At the DFT (PBEsol) level, the band of the Si-H stretch of SiH3 bonded to Si (3 modes per cell) at the reacting site after the step SiH4(g) → SiH3* + H* (at two bonded surface atoms (bare Si and bare Si)) on H/Si(110) (H-capped everywhere but the reacting site) (1.3 nm² supercell) (remark: the product may have lower forms) shows a harmonic vibrational frequency (intensity-weighted average) of 2145 cm⁻¹.
According to HSE06 at r2SCAN's lattice, C on Si's site in α-quartz SiO2 in P3221 (charge 0, C2 symmetry, local vibrational mode: the 2nd highest of 6, in a phonon gap) (remark: its lab check passed, but had no case like this) has a harmonic vibrational frequency of 1052 cm⁻¹.